Simulation summary

According to r2SCAN, Cl3 F3 Ra1 Sn1 (P1, no. 1) has an E_form of -2.56 eV atom⁻¹.
At the WC level, Cd3 Pb1 Se6 Zn2 (Cm, no. 8) (remark: doubtful: it includes the strain energy of another functional's geometry) shows an E_form of -0.52 eV atom⁻¹.